formula, symmetry, system, theory, result
KZn2(BO3)Cl2, #155, at 300 K, DFT-r2SCAN, phonon frequency below which 50% of the heat is carried for a grain size of 100 nm 55 cm^-1; phonon frequency below which 90% of the heat is carried for a grain size of 100 nm 166 cm^-1
Na8HfSb4, #227, at 300 K, r2SCAN+rVV10, third-order force as a percentage of the second-order force for classical thermal displacements 23; four-phonon scattering as a percentage of all scattering of heat-carrying phonons 8; Wigner coherence term as a percentage of total κL 18